DFT results

crystal & symmetry & theory & remark & result \\
\hline
Hf5P8Sc3 & R-3m & r²SCAN & - & electrons per atom (filled shells, Sc 3d) 1.9; band centre from the Fermi level (filled shells, Sc 3d) -3.38 eV; electrons per atom (filled shells, Hf 5d) 3.0; electrons per atom (filled shells, P 3p) 3.9; band centre from the Fermi level (filled shells, P 3p) -4.06 eV \\
filled skutterudite P12Ru4Tb & - & r²SCAN & metallic, and in good metals electrons carry most of the heat & bulk over shear modulus 1.64; longitudinal sound speed 7.32 km/s; transverse sound speed 4.25 km/s; mean sound speed 4.71 km/s; Debye temperature 564 K; minimum lattice thermal conductivity 1.4 W/(m K) \\